Calculated properties

With HSE06, we obtain for Ti3Ru in Immm a density of states within about 0.2 eV of the Fermi level of 0.742 states/eV per atom and a mean Fermi velocity of 3.169 10⁵ m/s. With GGA-PBEsol, we obtain for VGaF6 in R-3 (+0.75% equibiaxial strain in (0001)) a volume of 12.3 Å³/atom. Experiment gives GaN (wurtzite, P63mc) a thermal conductivity of 2.3 W/(cm K), or 230 W/(m K) (298 K). With r²SCAN, we obtain for zinc blende gallium nitride a mean lattice thermal conductivity at 300 K of 223.8 W/(m K) and a mean lattice thermal conductivity at 300 K with a single isotope of each element of 323.4 W/(m K). With r²SCAN, we obtain for Sr4SnS5 in R-3m (remark: without LO-TO splitting) a top optical phonon of 280 cm-1.